crystal  symmetry  method  cell volume per atom [Å³/atom]
monoclinic Pt7HgO16  C2/m  r2SCAN meta-GGA  11.1
monoclinic Ga7Mg2Li7O16  Pc  r2SCAN meta-GGA  10.9